When C4H12F4O2Se2Sn2 (P-1) is calculated with LDA, the calculated band gap Eg is 3.5 eV.
When Mn2IrCo2AuAl2 (Imma, No. 74) is calculated with SevenNet-l3i5 (machine-learned potential) (remark: doubtful: it relaxed to a cell whose proportions differ from the given one's by over 8%), the volume is 14 Å³ per atom.